Simulation summary

GGA-PBEsol predicts that the (10-10) surface plane of trigonal Al5Ag (P-3m1) (7.4 Å slab) has a work function of 4.23 eV.
MACE-MPA-0 (machine-learned potential) gives cubic Co4Nb4SiGe3 (P-43m) a volume of 15.6 Å³/atom.
r²SCAN+D3(BJ) predicts that the (11-20) surface plane of hexagonal GeC (P-6m2) (8.0 Å slab) has a surface energy of 2.18 J/m2.
r²SCAN+rVV10 gives Ga substituting for Sn (site 2 of 2) in TaSn2PtSe8 (P3m1) (12.5% Ga) a density of states within about 0.4 eV of the Fermi level of 0.275 states/eV per atom.
HSE03 predicts that orthorhombic RuCu7V (Imm2) has a calculated band gap of 0.00 eV.
r²SCAN gives tetragonal NiCo3Mn4 (P4/mmm) a volume of 11.7 Å³/atom.
r²SCAN predicts that the (100) surface of MgSO4 (I41/amd) (9.9 Å film) has an electron affinity of 1.91 eV.
SOGGA gives a neutral zirconium-site vacancy (site 1 of 2) in monoclinic TiZr3Te8 (C2/m) (24 atoms/cell) a density of states within about 0.4 eV of the Fermi level of 0.559 states/eV per atom.
r²SCAN+D3(BJ) gives a zinc-on-copper substitution in trigonal Cu2PtC6N8H6 (P-3m1) (1 in every 6 substituted) a lattice constant a of 7.815 Å, a lattice constant c of 5.669 Å, a mean distance from the doped site to its 4 nearest neighbours of 1.956 Å and a change in volume per atom of 1.276 %.
PET-OMat-S (machine-learned potential) predicts that an yttrium-on-indium substitution in Ni3Sn-type InNi3 (1 in every 6 substituted) has a substitution energy of -0.70 eV.
r²SCAN gives a scandium-on-bismuth substitution in hexagonal Bi2Ge3O9 (P63/m) (1 in every 4 substituted) a calculated widest gap near the Fermi level of 3.754 eV and a calculated gap between filled and empty levels of 3.754 eV.
DFT-LDA predicts that tetragonal HgPb2MgSe4 (I-42m) has a calculated band gap of 0.57 eV.
GGA-PBEsol predicts that monoclinic NbTa5Li2O16 (Pc) (remark: doubtful) has a hole mass (harmonic mean over directions) of 2.224 m_e.
DD-r²SCANH gives a neutral bromine-site vacancy in trigonal BiSrCsBr6 (P312) (27 atoms/cell) (remark: doubtful) a calculated widest gap near the Fermi level of 3.608 eV.
r²SCAN predicts that an antimony-on-tin substitution in cubic SnHfMg4O8 (F-43m) (1 in every 4 substituted) has a lattice constant a of 8.601 Å, a mean distance from the doped site to its 4 nearest neighbours of 2.006 Å and a change in volume per atom of 0.434 %.
r²SCAN predicts that the (110) surface plane of tetragonal AlCuAgTi (P4mm) (8.0 Å slab) has a density of states within about 0.2 eV of the Fermi level of 0.796 states/eV per atom.
r²SCAN gives a zinc-on-molybdenum substitution in beta-MoB2 (1 in every 8 substituted) a density of states within about 0.4 eV of the Fermi level of 0.226 states/eV per atom.
WC gives the (11-20) surface plane of hexagonal AlB2 (P6/mmm) (4.5 Å slab) (remark: doubtful: it includes the strain energy of another functional's geometry) a surface energy of 2.39 J/m2.
mBEEF predicts that Cd2Hg3Se2S3 (Cm) has a volume of 27.4 Å³/atom.
HSE12 gives a (110) thin film of CrCs2F6 (~13 Å thick, outermost F replaced by Br) a calculated band gap of 0.00 eV.
SCAN+rVV10 predicts that the (10-10) surface plane of hexagonal AlCoHf (P-62m) (11.8 Å slab) has a density of states within about 0.2 eV of the Fermi level of 0.801 states/eV per atom.
MACE-MPA-0 (machine-learned potential) predicts that ZnPb3Se4 (Pm-3m) has a volume of 27.7 Å³/atom.
PET-OMAD-S (machine-learned potential) gives a neutral titanium-site vacancy in tetragonal Ti2Zr3Mg (P4/mmm) (pure-element reservoirs, 24-atom supercell) (remark: doubtful) a formation energy of 1.90 eV.
HSE predicts that La2Rh3Hg (R-3m) has a calculated band gap of 0.00 eV.